Computed values

Te₂O₂SeS (#6)
functional: r2SCAN+D3(BJ)
remark: doubtful: the cell and its end members may not have kept one structure
mixing energy relative to TeOSe and TeOS in the P21/m structure: 2.499 meV atom⁻¹